Crystal  Symmetry  System  Theory  Remark  Result  experimental value
Hf2ZrIr9  P4/mmm  -  r2SCAN  -  a-axis lattice constant 3.945 Å; unit-cell parameter c 11.85 Å  -
VPt4SSe9  P3m1  -  PBEsol+DMFT  -  largest long-lived d-shell local moment in the paramagnetic state 1.682 μB; maximum equal-time d-shell moment 2.259 μB  -
InAl2Sb3  Cc  (010) surface, 13.3 Å film  PBEsol  -  ionization energy 4.74 eV  -
Bi4P3Se  Pm  -  PBEsol  -  V/N 25.4 Å³ per atom  -
Ag4Al3  R3m  (11-20) surface, 4.4 Å film  SCAN+rVV10  doubtful  electronic DOS in a window of about ±0.2 eV centered on the Fermi energy 0.444 states/eV per atom  -
SrIrZnSn  R3m  -  PBEsol  -  frequency of the lowest Γ-point optical mode (negative values denote imaginary frequencies) 86.28 cm-1  -
pyrite-type SnO2  Pa-3  -  HSE06  -  theoretical widest band gap in the vicinity of the Fermi level 2.576 eV; theoretical E_LUMO − E_HOMO 2.576 eV  SnO2 (P42/mnm): band gap 3.5 eV (approximate)
In6As5Sb  P-1  substitutional S on the As site (site 2 of 3), 1/10 substitution  r2SCAN  -  electronic DOS in a window of about ±0.4 eV centered on the Fermi energy 0.400 states/eV per atom  -
InGaAl8As8Sb2  Pm  -  optPBE-vdW  -  average electron effective mass 0.06 m_0  -
Ir2CoPtGe4Si4  P2/m  -  PBEsol  -  average distance from Pt to its 8 nearest neighbors 2.532 Å; average distance from Co to its 8 nearest neighbors 2.382 Å  -
Sc2Co4MgZn  Amm2  -  r2SCAN  -  theoretical band gap E_g 0.00 eV  -
ZrSn3Se8  P2/m  sheet, 2-layer  rVV10  -  ionization energy 6.14 eV  -